Calculated properties

crystal & symmetry & functional & result \\
\hline
Li2GaRhTi2O8 & Cmc21 & r²SCAN & ΔEf -2.44 eV/atom \\
BaLa2Te4 & I-42d & HSE & calculated Eg (direct) 1.89 eV; calculated E_gap with SO coupling 1.60 eV \\